We ran optPBE-vdW on the (010) face of magnesium zinc telluride (MgZn2Te3) [Cc] (19.8 Å thick layer) (remark: doubtful: it includes the strain energy of another functional's geometry) and found that its surface energy is 0.41 J/m². We ran MACE-MPA-0 (machine-learned potential) on the (100) face of strontium calcium silicide (SrCaSi4) [I-4m2] (4.3 Å thick layer) and found that its surface energy is 0.75 J/m². When the (001) face of Ru5Pt4 intermetallic [I4/mmm] (3.8 Å thick layer) is calculated with LDA (remark: doubtful: it includes the strain energy of another functional's geometry), the surface energy is 3.21 J/m². We ran LDA on the (010) face of Bi2InS4Cl [C2/m] (7.8 Å thick layer) (remark: doubtful: it includes the strain energy of another functional's geometry) and found that its surface energy is 0.58 J/m². When the (110) surface of Nb5S2 [I4/mmm] (7.1 Å film) is calculated with r2SCAN, the surface energy is 1.61 J/m². We ran PET-MAD-S 1.6+D3(BJ) (machine-learned potential) on the (110) face of copper hafnium sulfide (Cu2HfS3) [C2/m] (3.6 Å thick layer) and found that its surface energy is 0.71 J/m². We ran HSE06 on the (100) face of yttrium copper selenide (Y2CuSe) [Cmcm] (11.6 Å thick layer) (remark: doubtful: it includes the strain energy of another functional's geometry) and found that its surface energy is 1.20 J/m². When the (101) surface of V2Sn [I4/mmm] (6.1 Å film) is calculated with LDA (remark: doubtful: it includes the strain energy of another functional's geometry), the surface energy is 2.21 J/m². We ran PBEsol on the (11-20) surface of Ta2VC2 [R-3m] (9.2 Å film) and found that its surface energy is 3.69 J/m². We ran HSE06 on the (100) surface of WMo10 [C2/m] (14.3 Å film) (remark: doubtful: it includes the strain energy of another functional's geometry) and found that its surface energy is 3.50 J/m². We ran PBEsol on the (10-10) face of iridium palladium telluride (IrPd2Te6) [P-31m] (12.3 Å thick layer) and found that its surface energy is 0.74 J/m². We ran PBEsol on the (111) face of HoTl3 intermetallic [Pm-3m] (10.8 Å thick layer) and found that its surface energy is 0.56 J/m². We ran HSE06 on the (11-20) face of tantalum niobium tungsten carbide (Ta2NbWC3) [R3m] (7.7 Å thick layer) (remark: doubtful: it includes the strain energy of another functional's geometry) and found that its surface energy is 3.45 J/m². When the (010) face of yttrium bismuth selenide (Y6BiSe5) [C2/m] (18.4 Å thick layer) is calculated with HISS (remark: doubtful: it includes the strain energy of another functional's geometry), the surface energy is 0.88 J/m². We ran N12 on the (10-10) face of lanthanum gold gallium germanide (La3AuGa3Ge2) [P-62m] (18.9 Å thick layer) (remark: doubtful: it includes the strain energy of another functional's geometry) and found that its surface energy is 1.02 J/m². We ran HSE06 on the (100) surface of Sc2Co2Si [Immm] (5.6 Å film) (remark: doubtful: it includes the strain energy of another functional's geometry) and found that its surface energy is 1.84 J/m². We ran HSE12s on the (100) face of MgZr3 intermetallic [Pmmn] (10.3 Å thick layer) (remark: doubtful: it includes the strain energy of another functional's geometry) and found that its surface energy is 1.57 J/m². We ran r2SCAN+rVV10 on the (110) face of La2NiSn4 intermetallic [Amm2] (6.4 Å thick layer) (remark: doubtful: it includes the strain energy of another functional's geometry) and found that its surface energy is 1.01 J/m². When the (101) face of sodium tin selenide (Na4SnSe4) [P-421c] (10.8 Å thick layer) is calculated with HSE06 (remark: doubtful: it includes the strain energy of another functional's geometry), the surface energy is 0.23 J/m². We ran PET-OMat-S (machine-learned potential) on the (110) face of HfPtCuIn intermetallic [F-43m] (9.1 Å thick layer) and found that its surface energy is 1.32 J/m². When the (10-10) surface of Sc6IrSb2 [P-62m] (13.2 Å film) is calculated with r2SCAN+SOC (remark: doubtful: it includes the strain energy of another functional's geometry), the surface energy is 1.01 J/m². When the (11-20) face of MgLaNi2Ga2 intermetallic [P-3m1] (6.3 Å thick layer) is calculated with PBEsol, the surface energy is 1.37 J/m². We ran r2SCAN+SOC on the (10-11) face of ScHf2Zr4 intermetallic [R-3m] (8.2 Å thick layer) (remark: doubtful: it includes the strain energy of another functional's geometry) and found that its surface energy is 1.78 J/m². We ran HSE06 on the (110) surface of ZnPo [F-43m] (15.5 Å film) and found that its surface energy is 0.20 J/m².